Simulation summary

According to r²SCAN, La5Ir3 [No. 82] has a bulk modulus B_0 of 55 GPa.

At the r²SCAN level, Al2Ti3Si2O13 [P31m] shows a bulk modulus B_0 of 176 GPa.

According to r²SCAN+rVV10, InMo3Re3Se8 [No. 146] has a bulk modulus B_0 of 61 GPa.

At the r²SCAN level, PdBi2 [No. 140] shows a bulk modulus B_0 of 81 GPa.

At the r²SCAN level, Ni2Be3Si [No. 166] shows a bulk modulus B_0 of 171 GPa.

According to r²SCAN+U, Pt3TiO8 [No. 2] has a bulk modulus B_0 of 108 GPa.

According to r²SCAN, BeGaBO4 [No. 82] has a bulk modulus B_0 of 179 GPa.

At the r²SCAN+rVV10 level, BiAsSe3 [No. 62] shows a bulk modulus B_0 of 27 GPa.

At the r²SCAN level, Sc4S3 [No. 166] shows a bulk modulus B_0 of 91 GPa.

According to r²SCAN, Li2Lu2Y4N7 [No. 160] has a bulk modulus B_0 of 150 GPa.

At the r²SCAN level, Zr5Si3B [No. 193] shows a bulk modulus B_0 of 141 GPa.

At the r²SCAN+U+rVV10 level, LiMg2FeO4 [Pmn21] shows a bulk modulus B_0 of 104 GPa.